MoNb (Cmmm) was studied in MACE-MPA-0 (machine-learned potential), where its volume equals 16.8 Å³/atom. TlO<sub>4</sub>Cl (F-43m) was studied in DFT-PBE, where its mean electron mass equals 0.80 m_e.